First-principles data

Crystal & Space group & Case & Functional & Remark & Result \\
\hline
monoclinic Ga2O3 & - & Fe substituting for Ga (Fe_{Ga}), charge -1, spin 2, on the Ga site with 6 O at a mean 2.00 Å, about Cs symmetry, nucleus: O with 2 Ga at 1.80 to 1.89 Å and 1 Fe at 2.08 Å, 2.08 Å from the atom with the most spin, mean of 2 alike & r2SCAN on HSE06 geometries & - & quadrupolar coupling constant χ of oxygen-17 -4.25 MHz; integrated spin magnetization in the atom's Voronoi volume 0.057 electrons \\
cubic Y2O3 & Ia-3 & Sn on Y's site, charge -2, spin 1/2, on the Y site with 6 O at a mean 2.28 Å, about C3 symmetry, nucleus: O with 4 Y at 2.25 to 2.32 Å, 5.57 Å from the atom with the most spin, mean of 3 alike & r2SCAN on HSE06 geometries & this charge is never the stable one & quadrupolar coupling constant χ of oxygen-17 -0.97 MHz; integrated spin magnetization in the atom's Voronoi volume 0.003 electrons \\
monoclinic HfO2 & P21/c & S–Y defect pair (S_{O}–Y_{Hf}), charge 0, spin 1/2, on the O site with 3 Hf at a mean 2.08 Å, about C1 symmetry, nucleus: O with 3 Hf at 2.06 to 2.24 Å and 1 S at 2.35 Å, 2.35 Å from the atom with the most spin & r2SCAN on HSE06 geometries & this charge is never the stable one & quadrupolar coupling constant χ of oxygen-17 -3.08 MHz; integrated spin magnetization in the atom's Voronoi volume 0.273 electrons \\
theta-Al2O3 & C2/m & Ga on Al's site next to a vacancy of Al, charge -2, spin 1/2, on the Al site with 4 O at a mean 1.77 Å and the Al site with 4 O at a mean 1.77 Å, about C1 symmetry, nucleus: O with 4 Al at 1.80 to 2.04 Å, 2.6 Å from the atom with the most spin & r2SCAN on HSE06 geometries & - & quadrupolar coupling constant χ of oxygen-17 -0.88 MHz; integrated spin magnetization in the atom's Voronoi volume 0.037 electrons \\
ordered Hf0.5Zr0.5O2 & Pc & Y–vacancy defect pair (Y_{Zr}–V_{O}), polar orthorhombic phase, Hf and Zr in alternate (001) planes, charge 0, spin 1/2, on the O site with 1 Hf and 2 Zr at a mean 2.11 Å, about C1 symmetry, nucleus: O with 2 Zr at 2.10 to 2.36 Å and 2 Hf at 2.17 to 2.20 Å, 2.2 Å from the atom with the most spin & r2SCAN on HSE06 geometries & the sign means little, as η is near 1 & quadrupolar coupling constant χ of oxygen-17 -0.94 MHz \\
cassiterite (SnO2) & - & N–Zn defect pair (N_{O}–Zn_{Sn}), charge -2, spin 1/2, about C2v symmetry, nucleus: O with 3 Sn at 2.03 to 2.08 Å, 3.23 Å from the atom with the most spin, mean of 2 alike & r2SCAN on HSE06 geometries & - & quadrupolar coupling constant χ of oxygen-17 6.08 MHz; integrated spin magnetization in the atom's Voronoi volume -0.003 electrons \\
rock-salt MgO & - & Rh substituting for Mg (Rh_{Mg}), charge +2, spin 1/2, about D4h symmetry, nucleus: O with 6 Mg at 2.09 to 2.13 Å, 3.62 Å from the atom with the most spin, mean of 8 alike & r2SCAN on HSE06 geometries & - & quadrupolar coupling constant χ of oxygen-17 -0.15 MHz; integrated spin magnetization in the atom's Voronoi volume 0.004 electrons \\
tetragonal GeO2 & - & W substituting for Ge (W_{Ge}), charge +1, spin 1/2, about D2h symmetry, nucleus: O with 3 Ge at 1.87 to 1.92 Å, 3.46 Å from the atom with the most spin, mean of 4 alike & r2SCAN on HSE06 geometries & - & quadrupolar coupling constant χ of oxygen-17 7.95 MHz; integrated spin magnetization in the atom's Voronoi volume 0.006 electrons \\